Calculated properties

initially bare InP(110), after adsorbing 8.2 I per nm², 1.47 nm² cell by r2SCAN+rVV10 (remark: a rebuilt layer, which a real surface needn't reach) => number of broken back bonds in the cell 8
α-quartz SiO2 (space group P3221), F on O's site next to Mg on Si's site, net spin 0 μB at charge +1 and 1 μB at charge 0 by HSE06 (remark: it has rearranged away from the named sites; from an extrapolated curve; such values missed their lab check) => relaxation energy (charge +1, from the geometry of charge 0) 2.27 eV
amorphous In-Ga-Zn-O (In:Ga:Zn = 1:2:1), Zn atom (bonded to 5 O; 3.38 Å from the defect) at an O vacancy (charge +2; the missing O was bonded to 1 In, 2 Ga and 1 Zn; nearest metals In at 2.2 Å, Ga at 2.3 Å, Ga at 2.3 Å, Zn at 2.4 Å and Ga at 3.2 Å) by HSE06 on r2SCAN geometries (remark: such values missed their lab check; a learned potential made the glass; includes a lasting rearrangement of the glass) => quadrupole coupling C_Q of ⁶⁷Zn -7.8 MHz
zircon-type ZrSiO$_4$, H–vacancy complex ($\mathrm{H_{i}}$–$\mathrm{V_{O}}$), C1 geometry, q = -2 by RPBE at r2SCAN's lattice => bond length H-Zr (the shortest at the defect, 96-site cell, one k-point) 1.888 Å
NH$_2$ on GaAs(100)-(2×2) whose top layer is As dimers, each capped by one H, 0.78 intact molecules per nm² by RPBE-D3//r2SCAN+rVV10 (remark: not checked against measurements; a self-trapped state could be lower; the gap nearly closes, so it's sensitive to the cell and method; at best metastable, as a reacted form is lower in r2SCAN+rVV10) => adsorption energy (negative if bound) -1.18 eV
As on Si's site near the interface of SiO2 on Si0.75Ge0.25(001) strained to Si, at a depth of 1.2 Å in amorphous SiO$_2$ from interface 1, 4-fold coordinated by O by HSE06 (remark: one site in one model; includes a wider rearrangement of the stack; the defect moves or rebonds away from this site; this method missed its lab check; includes rebonding) => mass-weighted displacement ΔQ between the charge states (0/-1) 18.5 amu^½ Å
added chlorine atom in amorphous Ru$_{70}$Ta$_{30}$, in one cell, at the most stable site, with nearby atoms Ru 2.34, Ru 2.38, Ta 2.46, Ta 2.49, Ru 2.84 Å away, without zero-point energy by PBEsol on rescaled r2SCAN geometries (remark: not checked against measurements; a learned potential made the glass) => solution energy at the most stable site (per atom, from Cl2 gas) 0.43 eV
B at the fcc Cu Σ27 (115) symmetric tilt boundary about [1-10], boundary loaded with 1.0 solute atoms per nm² by PBEsol (remark: the same calculation in r2SCAN missed its lab check; may depend on the cell's size) => segregation energy from its most stable site in bulk Cu (negative if bound) (most stable site) -1.04 eV
amorphous InGaZnO4 (cooled at 3 K/ps), O atom (bonded to 1 In and 2 Ga; 3.24 Å from the defect) at an O vacancy holding one H (charge -1; as H on metal; the missing O was bonded to 2 In and 1 Zn; nearest metals In at 1.8 Å, In at 1.9 Å, Zn at 2.2 Å, Ga at 3.3 Å and Zn at 3.5 Å) by HSE06 on r2SCAN geometries (remark: such values missed their lab check; a learned potential made the glass; it may ionize in a larger cell; metals trap two of the electrons, and in HSE06 such forms are almost never as stable as charge +1) => quadrupole coupling C_Q of ¹⁷O 5.39 MHz
V_O near an interface of HfO$_2$/SiO$_2$/Si(110), 0.2 Å deep in a-SiO$_2$ from interface 1 with the top (110) surface of Si, 2-fold Si-coordinated site by HSE06 (remark: one site in one model) => net spin moment (charge state -2) 0.00 μB, shortest distance across the vacancy, Si-Si (charge state -2) 3.62 Å
Ge(001)-(2×1):H surface, apart from the reacting sites, reaction Ga(C2H5)3(g) → Ga(C2H5)2* + C2H5* (dissociative adsorption) at the two atoms of one dimer (bare Ge and bare Ge), 2.56 nm² surface cell by HSE06-D3(BJ)//r2SCAN+rVV10 with a ωB97M-V cluster correction (remark: not checked against measurements) => adsorption energy before reaction (negative if bound) -1.00 eV, reaction energy (from the separated reactants to the product) -2.63 eV
gaseous SnH(NH2)2, name: diamidohydridotin by binary-encounter-Bethe (BEB) theory on G0W0 levels//ωB97X-D3(BJ) (remark: not checked against measurements) => electron-impact ionization rate coefficient (Maxwellian electrons, kT = 2 eV) 5.9e-16 m³/s, electron-impact ionization rate coefficient (Maxwellian electrons, kT = 3 eV) 3.7e-15 m³/s, electron-impact ionization rate coefficient (Maxwellian electrons, kT = 5 eV) 1.9e-14 m³/s, electron-impact ionization rate coefficient (Maxwellian electrons, kT = 10 eV) 8.6e-14 m³/s
amorphous In-Ga-Zn-O (In:Ga:Zn = 1:4:1), O atom (neighbours Ga at 1.92 Å (which has 4 O), In at 2.15 Å (5 O), Ga at 2.18 Å (5 O), In at 2.19 Å (5 O); 2.5 Å from the defect) at an O vacancy (charge +2; the missing O was bonded to 1 In and 2 Ga; nearest metals In at 2.2 Å, Ga at 2.7 Å, Ga at 2.8 Å, In at 3.3 Å and Ga at 3.5 Å), 1 eV smearing, energy calibration from the experimental ZnO peak position by LAK with a full core hole on r2SCAN geometries (remark: such values missed their lab check; a learned potential made the glass) => onset of the O K-edge absorption (where the cross-section reaches 0.25 Mb) 531.64 eV, centroid of the O K-edge absorption (over 528 to 548 eV) 538.65 eV, peak energy of the O K-edge absorption (1st of 4 peaks) 533.0 eV, peak energy of the O K-edge absorption (2nd of 4 peaks) 535.4 eV, peak energy of the O K-edge absorption (3rd of 4 peaks) 540.5 eV, peak energy of the O K-edge absorption (4th of 4 peaks) 547.0 eV
the reaction H2O* + O* → 2 OH* on Al-terminated D023-ZrAl3(110) by optB88-vdW//rev-vdW-DF2 (remark: the same calculation in rev-vdW-DF2 missed its lab check; the barrier may be too low, as DFT didn't follow the whole path) => activation barrier from the separately adsorbed reactants 0.19 eV
gas-phase formation of SiF$_2$(OCH$_3$)$_2$ and HF from SiF$_3$OCH$_3$ and CH$_3$OH by protonolysis by PBE0-D3(BJ)//ωB97X-D3(BJ) (remark: the same calculation in ωB97M-V missed its lab check on activation energies) => activation enthalpy at 298 K (from separated reactants, singlet path) 73.6 kJ/mol
otherwise passivated Si(001)-(2×1):H surface, reaction CH3* + H* → CH4(g) (recombinative desorption) at facing atoms of two dimer rows (Si-CH3 and Ge-H), 2.36 nm² supercell by r2SCAN+rVV10 (remark: its k-points omit Γ, so the gap may be too wide) => highest occupied level of the slab (before the step, relative to vacuum) -5.29 eV, lowest unoccupied level of the slab (before the step, relative to vacuum) -3.32 eV, highest occupied level of the slab (after the step, with any gaseous product gone, relative to vacuum) -5.12 eV
V_O near the a-La$_2$O$_3$/a-SiO$_2$ interface, 0.8 Å from interface 2 in a-La$_2$O$_3$, coordinated by 3 La and 1 Si by HSE06 (remark: one site in one model) => net spin moment (charge state 0) 0.00 μB, shortest distance across the vacancy, Si-La (charge state 0) 3.25 Å
F transfer to the surface (TaF$_5$* → TaF$_4$* + F*) on the Al-terminated Al$_3$Ta(110) slab with a preadsorbed I layer of 2.9 atoms nm⁻², surface cell area 1.4 nm² by RPBE//rev-vdW-DF2 => reverse activation barrier from the separately adsorbed products 0.30 eV, energy of the transition state relative to the gas-phase reactant -0.61 eV, energy of the transition state less that on the clean surface, both relative to the gas 0.19 eV
beta-Ga$_2$O$_3$, vacancy–Hf complex ($\mathrm{V_{O}}$–$\mathrm{Hf_{Ga}}$), mean bond lengths 2.00 Å to the 6 O neighbours of the Ga site and 1.87 Å to the 3 Ga neighbours of the O site, net magnetization 1 μB at charge +2 and 0 μB at charge +1, metastable configuration of charge +2 by DD-r2SCAN + one-dimensional multiphonon theory with HSE06 coupling (remark: one charge is never the lowest (negative U); the pair isn't bound at some charges; other routes probably dominate; such values missed their lab check badly, and real capture can be far faster) => direct multiphonon capture cross-section at 300 K (electron capture at charge +2) 5.6e-18 cm²
β-Si$_3$N$_4$ (0001) surface without adsorbates, N atom (in C6H14NSi; bonded to 2 C and Si) of reacted SiH3(NiPr2) (split into C6H14NSi (on N and Si), H (on Si) and 2 × H (on N)), adsorption density 0.67 nm⁻² by r2SCAN ΔSCF on r2SCAN+rVV10 geometries (remark: its lab check passed, but had no case like this; the surface is metastable, as it has a lower form; other products may be lower) => core-level N 1s binding energy (from the vacuum level of the adsorbate-free surface, calibrated to one measured line) 403.42 eV, core-level N 1s binding-energy shift (relative to the substrate's own line) 0.78 eV, initial-state part of the N 1s shift (relative to the substrate's own line) 0.39 eV, final-state (screening) part of the N 1s shift (relative to the substrate's own line) 0.39 eV
the aqueous equilibrium [Zn(H2O)6]²⁺ + C7H4O3²⁻ ⇌ [Zn(C7H4O3)(H2O)4] + 2 H2O, ligand, in any protonation state: salicylate by r2SCAN-D4/SMD//B3LYP-D4 with no outer waters (remark: the same calculation in ωB97M-V/SMD missed its lab check; the method's mean absolute error on like measurements is 10.1 log units) => log10 of the binding constant at 25 °C 18.5
unsupported single-layer h-BN containing one N monovacancy (V_N) with a single H atom on it, the two faces of the relaxed defect are inequivalent, one labelled upper by HSE06-D3(BJ) on r2SCAN+rVV10 geometries (remark: r2SCAN+rVV10 missed the one such barrier measured; partly strain, at r2SCAN+rVV10's lattice constant) => energy relative to the free atom (at the transition state for passing through) -2.24 eV, energy relative to ½ H2 (at the transition state for passing through) 0.02 eV, energy relative to an adatom on the pristine sheet (at the transition state for passing through) -2.21 eV
interstitial Rh in OH-containing a-SiO$_2$ at one OH group per six Si, defect charge +2, energetically preferred site of each cell, arithmetic mean over cells by r2SCAN (remark: the glass is a bond-switching model) => Bader charge of Rh 1.26 e, net spin moment 2.3 μB
Ta$_4$N$_3$ (space group I4/mmm, no. 139), W interstitial defect, rock-salt (B1) derivative with ordered vacancies by PBEsol on r2SCAN geometries (remark: not checked against measurements) => solution energy (against bulk W) 8.99 eV